- fourth transition state in the aqueous cleavage of the Si-P bond of SiH2(OH)-PH2 (a cluster model of phosphorus-doped silicon) by HF with H3O⁺, 3 further explicit waters, etchant at 1 mol/L, its parts already together, associative path; at this point: Si-P breaks, Si-O breaks and H transfer: B3LYP-D4/C-PCM Si–P_LG distance (LG: leaving group) 2.568 Å, unsigned wavenumber of the imaginary mode 91 1/cm
- the second intermediate in the aqueous cleavage of the Si-P bond of SiH2(OH)-PH2 (a cluster model of phosphorus-doped silicon) by F⁻ with NH4⁺, 3 further explicit waters, etchant at 1 mol/L, its parts already together, associative path; at this point: with the bond broken and a new group on the center: B3LYP-D4/C-PCM Si–P_LG distance (LG: leaving group) 4.150 Å, silicon–fluorine distance in the new bond 1.630 Å, angle between the newly bound group and the leaving group at the reaction center 103 degrees
- first transition state in the aqueous cleavage of the Si-P bond of SiH2(OH)-PH2 (a cluster model of phosphorus-doped silicon) by water (helped by H3PO4), 3 further explicit waters, etchant at 1 mol/L, associative path; at this point: 2 H transfers: B3LYP-D4/C-PCM Si–P_LG distance (LG: leaving group) 2.293 Å, unsigned wavenumber of the imaginary mode 1025 1/cm